We ran r2SCAN+rVV10 on orthorhombic Ba3GeO (space group Imma) and found that its highest mode slope is 11.7 cm-1/GPa, its highest mode Gruneisen parameter is 1.59, its least Gruneisen parameter of modes from 50 cm-1 is -0.1 and its bulk modulus is 43 GPa.
We ran r2SCAN meta-GGA on Y3GaS6 (space group Cmc21) and found that its highest mode slope is 4.8 cm-1/GPa, its highest mode Gruneisen parameter is 0.88, its least Gruneisen parameter of modes from 50 cm-1 is 0.3 and its bulk modulus is 69 GPa.
When orthorhombic CaLaGaO4 (space group Pnma) is calculated with r2SCAN meta-GGA, the highest mode slope is 6.5 cm-1/GPa, the highest mode Gruneisen parameter is 1.13, the least Gruneisen parameter of modes from 50 cm-1 is -0.9 and the bulk modulus is 114 GPa.
We ran r2SCAN+rVV10 on orthorhombic Ba2MnS3 (space group Pnma) and found that its highest mode slope is 5.5 cm-1/GPa, its highest mode Gruneisen parameter is 0.83, its least Gruneisen parameter of modes from 50 cm-1 is 0.6 and its bulk modulus is 48 GPa.
We ran r2SCAN meta-GGA on trigonal TlPt2Se3 (space group P-3m1) and found that its highest mode slope is 2.0 cm-1/GPa, its highest mode Gruneisen parameter is 0.20, its least Gruneisen parameter of modes from 50 cm-1 is 0.0 and its bulk modulus is 22 GPa.
When NiTi3S6 (space group R-3) is calculated with r2SCAN meta-GGA, the highest mode slope is 5.0 cm-1/GPa, the highest mode Gruneisen parameter is 0.87, the least Gruneisen parameter of modes from 50 cm-1 is 0.83 and the bulk modulus is 67 GPa.
We ran r2SCAN meta-GGA on C11b FeAl2 and found that its highest mode slope is 4.8 cm-1/GPa, its highest mode Gruneisen parameter is 1.27, its least Gruneisen parameter of modes from 50 cm-1 is 1.27 and its bulk modulus is 125 GPa.
When orthorhombic germanium(II) sulfide is calculated with r2SCAN+rVV10, the highest mode slope is -1.2 cm-1/GPa, the highest mode Gruneisen parameter is -0.10, the least Gruneisen parameter of modes from 50 cm-1 is -0.9 and the bulk modulus is 26 GPa. Measurements on GeS (Pnma) find a bulk modulus of 40.7 GPa (alpha-SnS type).
When tetragonal Ag2CuSbSe4 (space group I-42m) is calculated with r2SCAN+rVV10, the highest mode slope is 4.5 cm-1/GPa, the highest mode Gruneisen parameter is 1.18, the least Gruneisen parameter of modes from 50 cm-1 is -0.9 and the bulk modulus is 57 GPa.
We ran r2SCAN meta-GGA on Mg6Cu16Si7-type Zr6Ni16Ge7 and found that its highest mode slope is 3.4 cm-1/GPa, its highest mode Gruneisen parameter is 2.09, its least Gruneisen parameter of modes from 50 cm-1 is 1.6 and its bulk modulus is 189 GPa.
When rhombohedral Sc8N5 (space group R-3m) is calculated with r2SCAN meta-GGA, the highest mode slope is 4.6 cm-1/GPa, the highest mode Gruneisen parameter is 0.97, the least Gruneisen parameter of modes from 50 cm-1 is 0.95 and the bulk modulus is 122 GPa.
When Hf6ON (space group R-3) is calculated with r2SCAN meta-GGA, the highest mode slope is 4.4 cm-1/GPa, the highest mode Gruneisen parameter is 1.32, the least Gruneisen parameter of modes from 50 cm-1 is 0.8 and the bulk modulus is 159 GPa.